Crystal, Symmetry, Functional, "Energy of mixing ΔE_mix (reference states: In2PSb and In2AsSb, both in space group P3m1) [meV atom⁻¹]"
trigonal ordered InAs0.375P0.125Sb0.5, "P3m1, no. 156", PBE, 0.004